| crystal | space group | method | remark | energy of mixing from Mg5HgO6 and Zn5HgO6 in the C2/m structure [meV/atom] |
|---|---|---|---|---|
| HgMgO₆Zn₄ | C2 | DFT-r2SCAN | doubtful: the cell and its end members may not have kept one structure | -0.313 |
| HgMg₄O₆Zn | C2/m | BEEF-vdW | doubtful: the cell and its end members may not have kept one structure | -3.001 |